First-principles data

compound, symmetry, case, method, remark, result
GaV, No. 65, -, PBEsol, doubtful: it relaxed to a cell whose proportions differ from the given one's by over 8%, bulk modulus K 165 GPa
InZn2Zr, No. 119, -, WC, -, density of states within about 0.2 eV of the Fermi energy 0.765 states/eV per atom; Fermi-surface average of vF 4.369 10⁵ m/s
NbRu6Si4W, No. 139, uniaxial strain ∥ [001]: +0.5%, r2SCAN, -, V/N 13.3 Å3/atom
CaPPd, No. 194, -, r2SCAN, -, "density of states within about 0.2 eV of the Fermi energy 0.570 states/eV per atom; isotropically averaged Drude plasma energy 5.226 eV; unscreened plasma energy in the basal plane 6.303 eV; Drude plasma frequency for light polarized along c 1.571 eV; product of resistivity and electron mean free path, averaged over directions 13.84 10⁻¹⁶ Ω m²; ρλ figure of merit for basal-plane transport 10.19 10⁻¹⁶ Ω m²"